An O atom (bonded to C, and to Cu of the surface; accepting an H bond from O) of intact adsorbed acetylacetone (enol) on uncovered (111) face of copper (adsorbed at an areal density of 1.14/nm²) was studied in r²SCAN ΔSCF on r²SCAN+rVV10 geometries (remark: not checked against measurements), where its core-level O 1s binding-energy shift (relative to O bonded to C in gaseous Hacac, after adding the adsorbate-free surface's work function) equals -1.03 eV, its initial-state part of the O 1s shift (relative to O bonded to C in gaseous Hacac, after adding the adsorbate-free surface's work function) equals 1.63 eV and its final-state (screening) part of the O 1s shift (relative to O bonded to C in gaseous Hacac, after adding the adsorbate-free surface's work function) equals -2.66 eV.